DFT results

Q: What does r²SCAN on HSE06 geometries give for Ga on Ge's site next to a vacancy of Ge in diamond-cubic Ge [Fd-3m] (at the measured lattice, charge 0, spin 1/2, about Cs symmetry, nucleus: Ge with 4 Ge at 2.45 to 2.46 Å, 4.15 Å from the atom with the most spin, mean of 2 alike) (remark: sensitive to the k-mesh; rough, as it's sensitive to the k-mesh; the isotropic part lacks core polarization)?
A: The isotropic ⁷³Ge hyperfine coupling a is -13.9 MHz and the axial ⁷³Ge hyperfine coupling b (A∥ = a + 2b) is -1.95 MHz.